First-principles data

r2SCAN meta-GGA gives monoclinic Ti₃VMo (#12) a modulus of the molybdenum nuclear quadrupole coupling e²Qq/h of 3.25 MHz and a frequency of the uppermost Mo NQR line of 0.921 MHz. r2SCAN meta-GGA predicts that hexagonal Ta₂GeB (#194) has a modulus of the germanium nuclear quadrupole coupling e²Qq/h of 61.3 MHz, a frequency of the uppermost Ge NQR line of 10.2 MHz, a principal EFG component V_zz at the B site of -0.07 ×10²¹ V/m², a η_Q(B) of 0.00, a modulus of the boron nuclear quadrupole coupling e²Qq/h of 0.067 MHz and a frequency of the uppermost B NQR line of 0.034 MHz. r2SCAN meta-GGA gives tetragonal Ti₄CuZn₃ (#123) a modulus of the copper nuclear quadrupole coupling e²Qq/h of 18.0 MHz and a frequency of the uppermost Cu NQR line of 9.02 MHz. r2SCAN meta-GGA gives trigonal MgTiWO₆ (#163) a modulus of the oxygen nuclear quadrupole coupling e²Qq/h of 1.09 MHz and a frequency of the uppermost O NQR line of 0.297 MHz. r2SCAN meta-GGA predicts that tetragonal ScZrFe₂ (#123) has a modulus of the zirconium nuclear quadrupole coupling e²Qq/h of 25.2 MHz, a frequency of the uppermost Zr NQR line of 7.57 MHz, a principal EFG component V_zz at the Fe site of 2.83 ×10²¹ V/m² and a η_Q(Fe) of 0.00. r²SCAN+rVV10 gives La3MgO (Pmmm) a modulus of the oxygen nuclear quadrupole coupling e²Qq/h of 1.45 MHz and a frequency of the uppermost O NQR line of 0.427 MHz. r2SCAN meta-GGA gives Na2Cu2HfSe4 (C2/m) a modulus of the copper nuclear quadrupole coupling e²Qq/h of 7.93 MHz, a frequency of the uppermost Cu NQR line of 4.09 MHz, a principal EFG component V_zz at the Hf site of -8.48 ×10²¹ V/m², a η_Q(Hf) of 0.56, a modulus of the hafnium nuclear quadrupole coupling e²Qq/h of 691 MHz and a frequency of the uppermost Hf NQR line of 143 MHz. r²SCAN+U gives orthorhombic Pb₅MnSb₂O₁₁ (#63) a modulus of the antimony nuclear quadrupole coupling e²Qq/h of 37.6 MHz and a frequency of the uppermost Sb NQR line of 10.8 MHz. r²SCAN+U gives monoclinic Sr₂InWO₆ (#14) a modulus of the indium nuclear quadrupole coupling e²Qq/h of 132 MHz, a frequency of the uppermost In NQR line of 22.0 MHz, a principal EFG component V_zz at the W site of 9.24 ×10²¹ V/m² and a η_Q(W) of 0.13. r2SCAN meta-GGA gives monoclinic ordered Mg₀.₅Zn₀.₅Mn₂S₄ (#12) a modulus of the zinc nuclear quadrupole coupling e²Qq/h of 2.88 MHz and a frequency of the uppermost Zn NQR line of 0.864 MHz. r2SCAN meta-GGA gives PtCuAuZn (Pmmm) a modulus of the zinc nuclear quadrupole coupling e²Qq/h of 9.01 MHz and a frequency of the uppermost Zn NQR line of 2.70 MHz. r²SCAN+U gives olivine-type LiNiPO₄ a modulus of the nickel nuclear quadrupole coupling e²Qq/h of 4.16 MHz, a frequency of the uppermost Ni NQR line of 2.09 MHz, a principal EFG component V_zz at the P site of -1.54 ×10²¹ V/m² and a η_Q(P) of 0.57. r2SCAN meta-GGA predicts that trigonal BaLaAu₂Sn₂ (#164) has a modulus of the lanthanum nuclear quadrupole coupling e²Qq/h of 26.2 MHz and a frequency of the uppermost La NQR line of 5.62 MHz. r2SCAN meta-GGA gives monoclinic Ca₈NiPd₂ (#8) a modulus of the palladium nuclear quadrupole coupling e²Qq/h of 120 MHz and a frequency of the uppermost Pd NQR line of 34.9 MHz. r2SCAN meta-GGA gives monoclinic Na₃GaCr₂Se₆ (#12) a modulus of the chromium nuclear quadrupole coupling e²Qq/h of 2.39 MHz and a frequency of the uppermost Cr NQR line of 1.20 MHz. r2SCAN meta-GGA gives tetragonal CaHfAu₄ (#123) a modulus of the hafnium nuclear quadrupole coupling e²Qq/h of 408 MHz and a frequency of the uppermost Hf NQR line of 87.5 MHz.